Simulation summary

According to DFT (PBEsol), rhombohedral Pb2HfTiO6 in R3 has a hole eff. mass (directional harmonic avg.) of 0.666 mₑ, a polycrystalline shear modulus in the Voigt-Reuss-Hill approximation of 24.01 GPa, a Young's modulus (Voigt–Reuss–Hill average) of 59.45 GPa, a stiffness matrix element C11 of 168.8 GPa and a stiffness matrix element C12 of 68.54 GPa.